According to TM, indium bismuthide (space group F-43m, no. 216) (remark: doubtful) has a total energy with respect to the P4/nmm structure of 165.8 meV atom⁻¹.